Computed values

Au₂CuTe₄ in C2/m / r2SCAN meta-GGA / hyperbolic bandwidth 0.00 eV / mean interband ε″ (800–2500 nm) 51
Bi₃EuO₄Br₄ in P4mm / r2SCAN+rVV10 / N(EF) including spin-orbit coupling 0.24 per eV per atom